- C dangling bond (backed by three Si, a C adatom over a second-layer C) with added F near the interface of SiO2 on the polar faces of 4H-SiC (model 2), d = 0.4 Å into a-SiO2 from interface 1, 4H-SiC(0001) Si face / a-SiO2: DFT-HSE06 (remark: one site in one model; the site was built around H, so may be tight; a lower structure may be missing; not checked against measurements) binding energy (bound if positive) versus interstitial F at a depth of 7.2 Å in 4H-SiC, Fermi energy at the VBM of 4H-SiC 2.32 eV, E_bind(F) w.r.t. F_i 7.2 Å into 4H-SiC, positive if bound, E_F = E_midgap of 4H-SiC 4.18 eV, energy gained by moving F from an interstitial site 7.2 Å into 4H-SiC to the bound site, E_F at the conduction-band edge of 4H-SiC 3.57 eV
- CH3OH* → CH3O* + H* on Ir(111) already carrying 9.7 × 10¹⁴ O adatoms/cm², slab cell with a surface area of 1.03 nm²: rev-vdW-DF2 (remark: this method missed its lab check on clean surfaces' barriers; the barrier may be too high, as the path starts above the reactants' lowest state; the layer rearranges into a higher form than its reference, and a lower one may exist; the search may have missed a lower arrangement of the layer) apparent activation energy relative to the gas-phase reactant 0.73 eV, change in apparent activation energy relative to the clean surface, both measured from the gas phase 0.73 eV